crystal; case; theory; remark; result
rutile SnO2; Pt_Sn defect, neutral defect, directionally averaged; r²SCAN + T-matrix and Boltzmann transport; this method missed its lab check; "lattice thermal conductivity at 300 K (1e17 defects/cm³) 47.1 W/(m K); lattice thermal conductivity at 300 K (1e18 defects/cm³) 47.1 W/(m K); lattice thermal conductivity at 300 K (1e19 defects/cm³) 46.5 W/(m K); lattice thermal conductivity at 300 K (1e20 defects/cm³) 41.8 W/(m K); lattice thermal conductivity at 300 K (1e21 defects/cm³) 24.9 W/(m K)"
amorphous SiO2 with 4.1 OH per nm², carrying the product of O-H* + Mo(cht)(CO)3 → O-Mo(CO)3(cht·H)*; reaction Mo(CO)3(cht·H)* + H2 → MoH(CO)3* + cht·H2, lateral cell area 1.45 nm², under 10 Pa of gas; transition-state theory on HSE06-D3(BJ)//r²SCAN+rVV10; "not checked against measurements; one patch of a glass that a learned potential made; the slab has a lower form"; "log10 of the net rate per site in s⁻¹, ignoring competing reactions (150 °C) -9.9; log10 of the net rate per site in s⁻¹, ignoring competing reactions (250 °C) -7.6; log10 of the net rate per site in s⁻¹, ignoring competing reactions (350 °C) -6.0; log10 of the net rate per site in s⁻¹, ignoring competing reactions (450 °C) -4.9"
TiN(001)/a-Al2O3/TiN(001) stack with 5.2 extra O atoms per nm²; "Al atom (bonded to 5 O at 1.73 to 2.16 Å; 3.9 Å into the amorphous Al2O3 from the electrode's outer plane) in a stack"; LAK ΔSCF on r²SCAN geometries; "atoms' shifts narrowly missed their lab check; one small model of the interface; the stack has a lower, rebuilt form; the oxide's binding energies are probably too high"; core-level Al 2p binding energy (from the Fermi level, calibrated to one measured line) 74.69 eV
crystalline InGaZnO4 (R3m) containing 7.7×10²⁰ cm⁻³ of substitutional Ta on 6.25% of the Ga positions; crystalline, Ga and Zn in distinct layers, ordered neutral dopants, lattice constants fixed at pristine r2SCAN values, SOC neglected; r2SCAN; not checked against measurements; dopant scattering potential for electrons (rms matrix element times cell volume, between states 0.60 Å⁻¹ apart and 1.09 eV from the band edge) 28 eV Å³